{"formula": "Ca3Mg3In2", "sg": "P-62m", "case": "neutral In vacancy, 24-atom cell, from the pure elements", "xc": "PBEsol", "defect formation energy [eV]": 1.32}
{"formula": "orthorhombic RbKAuSb", "sg": "Ama2", "case": "neutral H in an interstitial position, 32-site supercell, all Δμ = 0 relative to the elemental phases", "xc": "PBEsol", "defect formation energy [eV]": 1.04}
{"formula": "triclinic In6GaPAs6", "sg": "P1", "case": "neutral missing In atom (site 4 of 6), 42-site supercell, all Δμ = 0 relative to the elemental phases", "xc": "PBEsol", "remark": "doubtful: it relaxed to a cell whose proportions differ from the given one's by over 8%", "defect formation energy [eV]": 3.34}
{"formula": "rhombohedral In6AlP6Sb", "sg": "R3m", "case": "neutral Al on the P site (site 5 of 6), 42-site supercell, all Δμ = 0 relative to the elemental phases", "xc": "LDA", "remark": "doubtful: it includes the strain energy of another functional's geometry", "defect formation energy [eV]": 2.26}